With r2SCAN, we obtain for a (10-10) slab of trigonal C2TaTi in P-3m1 (3.6 Å film) an average DOS within approximately ±0.2 eV of the Fermi level of 0.390 states/eV per atom.
Calculations on the (11-20) surface of hcp Sn in P63/mmc (11.8 Å film) with vdW-DF2 (remark: doubtful) yield an average DOS within approximately ±0.2 eV of the Fermi level of 0.627 states/eV per atom.
With LDA, we obtain for tetragonal MoTa2 in P4/nmm an average DOS within approximately ±0.2 eV of the Fermi level of 0.906 states/eV per atom.
With LDA, we obtain for the (100) surface of YZn2Ga2 in I4/mmm (10.1 Å film) (remark: doubtful) an average DOS within approximately ±0.2 eV of the Fermi level of 0.538 states/eV per atom.
With mBEEF, we obtain for a (101) slab of tetragonal Ir3Si in I4/mcm (10.9 Å film) an average DOS within approximately ±0.2 eV of the Fermi level of 0.749 states/eV per atom.
With TM, we obtain for ThCr2Si2-type Fe2Ge2Np an average DOS within approximately ±0.2 eV of the Fermi level of 1.557 states/eV per atom, a degree of spin polarisation around E_F of 59.46 % and a largest local magnetic moment (spin contribution) of 3.472 μ_B.
With HSE06, we obtain for tetragonal Au6NiPd in I4/mmm an average DOS within approximately ±0.2 eV of the Fermi level of 0.285 states/eV per atom.
With LDA, we obtain for monoclinic Cu2In2Sb in C2/m an average DOS within approximately ±0.2 eV of the Fermi level of 0.351 states/eV per atom.
With HSE06+D3(BJ), we obtain for a 2D sheet of hexagonal N3W2 (3 layers) an average DOS within approximately ±0.2 eV of the Fermi level of 0.280 states/eV per atom.
Calculations on the (110) surface of WIr in P4/mmm (5.8 Å film) with r2SCAN yield an average DOS within approximately ±0.2 eV of the Fermi level of 0.907 states/eV per atom.
With HSE06, we obtain for hexagonal C2GeV4Zn in P-6m2 an average DOS within approximately ±0.2 eV of the Fermi level of 0.424 states/eV per atom.
With PBEsol, we obtain for a (001) slab of orthorhombic MoRh2 in Pnma (16.4 Å film) an average DOS within approximately ±0.2 eV of the Fermi level of 0.706 states/eV per atom.